formula & symmetry & case & method & remark & result \\
\hline
CoAg$_3$ & Pmm2, orthorhombic & -3% uniaxial strain parallel to [100] & PBEsol & - & density of states N(E) averaged over approximately E$_F$ ± 0.2 eV 0.942 states/eV per atom; spin polarization around the Fermi energy -66.64 %; largest atomic spin magnetic moment 1.720 Bohr magnetons; energy difference ΔE with respect to the unstrained lattice 8.050 meV atom⁻¹; stress along the uniaxial loading direction (positive for tension) -6.227 GPa \\
AuAlSn2O6 & Pmm2 & at 5 GPa & PBE & doubtful & density of states N(E) averaged over approximately E$_F$ ± 0.2 eV 0.170 states/eV per atom \\
PbCdSe$_2$ & R-3m, rhombohedral & under 1 GPa pressure & PBEsol & - & calculated minimum direct band gap 0.667 eV \\
Sb$_3$N$_5$ & Cmcm, orthorhombic & +1.2% uniaxial strain parallel to [001] & PBEsol & - & length of lattice vector a 3.991 Å; lattice parameter b 10.56 Å; c-axis lattice parameter 10.49 Å; density 6.536 g/cc; mean nearest-neighbour distance 2.058 Å; minimum first-shell distance around N 2.014 Å \\
Ta2VC3 & I4/mmm & - & PET-OMat-S (machine-learned potential) & - & volume 10.6 Å³/atom \\
Ba$_2$Zr$_2$Ti$_3$O$_{12}$ & R-3, rhombohedral & - & SevenNet-l3i5+D3(BJ) (machine-learned potential) & - & lowest q = 0 optical phonon frequency ν$_{opt}$ (minus sign if imaginary) 88.07 cm^-1 \\
LaPdRuSn$_2$ & I-4m2, tetragonal & -1.6% uniaxial strain parallel to [001] & PBE & - & length of lattice vector a 4.493 Å; c-axis lattice parameter 11.29 Å; density 8.507 g/cc; mean nearest-neighbour distance 2.807 Å; minimum first-shell distance around La 3.490 Å; longest La–neighbour distance in the first coordination sphere 3.607 Å \\
BaPbTi$_2$O$_6$ & P4/mmm, tetragonal & keeping the BaPbSn$_2$O$_6$ lattice & r2SCAN & doubtful & conduction-band effective mass 0.76 m_0 \\
In5GaN6 & P3m1 & -1% uniaxial strain along [11-20] & r2SCAN & - & length of lattice vector a 3.492 Å; c-axis lattice parameter 17.03 Å; density 6.768 g/cc; mean nearest-neighbour distance 2.102 Å; minimum first-shell distance around In 2.136 Å; longest In–neighbour distance in the first coordination sphere 2.186 Å \\
HfMoGe$_2$ & Pmmn, orthorhombic & keeping the HfTiGe$_2$ lattice & WC & - & density of states N(E) averaged over approximately E$_F$ ± 0.4 eV 0.643 states/eV per atom \\
Fe5Ni & P-6m2 & - & PET-OMat-S (machine-learned potential) & - & formation energy 0.05 eV atom⁻¹ \\
Ge5Si3 & P3m1 & at 4 GPa & PET-MAD-S 1.6 (machine-learned potential) & - & lowest q = 0 optical phonon frequency ν$_{opt}$ (minus sign if imaginary) 54.48 cm^-1 \\